According to r2SCAN, Al₁₆Ir₇Ti₆ (Fm-3m) has a nearest-neighbour Ir–Al distance of 2.47 Å and a nearest-neighbour Ti–Al distance of 2.71 Å.